Simulation summary

Ge(100)-(2×1):H,OH with one of each on every dimer and all OH along the same edge of the row, surface Ge atom (bonded to O and 2 Ge, and to F of the adsorbate; 1.7 Å below the adsorbate-free surface's top heavy atom) beside reacted ClF3 (split into ClF (with no bond to the surface) and 2 × F (on Ge)), adsorbed at an areal density of 0.78/nm² by HSE06 ΔSCF on r2SCAN+rVV10 geometries (remark: a 3p hole stands in for the 3d one; other products may be lower) → Ge 3d5/2 binding energy (referenced to the vacuum level of the adsorbate-free surface, calibrated to one measured line) 35.24 eV, ΔBE(Ge 3d5/2) vs. the substrate peak 1.29 eV